DFT results

Within r2SCAN+rVV10, P63mc ZnO(11-20) on I-42d CuGaS2(101) is found to have a work of separation of 0.868 J/m², a shortest distance across of 1.92 Å and an interface dipole of -0.526 eV.

I-43d Bi4Ge3O12(110) on R-3 MgTiO3(10-14) was studied in r2SCAN+rVV10, where its work of separation equals 1.30 J/m², its shortest distance across equals 1.77 Å and its interface dipole equals -0.0281 eV.

Fm-3m PbF2(111) on R-3m SnSb2Te4(0001) was studied in r2SCAN+rVV10, where its work of separation equals 0.346 J/m², its shortest distance across equals 3.62 Å and its interface dipole equals -0.0204 eV.

I-4 ZnIn2Te4(100) on Fm-3m RbF(100) was studied in r2SCAN+rVV10, where its work of separation equals 0.134 J/m², its shortest distance across equals 2.96 Å and its interface dipole equals 0.419 eV.

Within r2SCAN+rVV10, R-3m B13C2(01-15) on Fd-3m Si(110) (remark: this method failed a lab check: work of separation) is found to have a work of separation of 3.25 J/m².

the TaN(10-11) (P-62m)/α-W(110) interface was studied in r2SCAN+rVV10, where its work of separation equals 4.21 J/m², its shortest distance across equals 1.95 Å and its contact potential equals -0.927 eV.

the monoclinic Al2O3(100)/cubic InP(100) interface, coincidence cell 2 was studied in r2SCAN+rVV10, where its work of separation equals 0.564 J/m², its shortest distance across equals 2.30 Å and its interface dipole equals -0.347 eV.

Ni(111) on LiGaO2(010) (β-NaFeO2 structure) was studied in r2SCAN+rVV10 (remark: this method failed a lab check: a work of adhesion's change between two substrates), where its work of separation equals 1.60 J/m², its work of adhesion (at most twice the metal's surface energy) equals 1.60 J/m² and its contact angle equals 111 degrees.